Computed values

- fluorite-type barium fluoride: DFT (LDA) (remark: doubtful: it includes the strain energy of another functional's geometry) E_f -4.07 eV/atom; vs lab value: formation enthalpy -287 kcal/mol (fluorite type, 298 K)